First-principles data

## KCuH₃ in No. 140, neutral C at an interstitial site (Cᵢ), 30-atom cell, from the pure elements
PBE results
energy of formation: 1.3 eV